Computed values

* trigonal Sn2SeCTe5 [P3m1, #156], at 2 GPa: rev-vdW-DF2 (remark: doubtful: the result may have an error that comes from the set-up or the analysis) average first-shell bond length around the Sn site 3.029 Å
* monoclinic Sn4SSe2Te [Pm, #6]: rev-vdW-DF2 average first-shell bond length around the Sn site 2.796 Å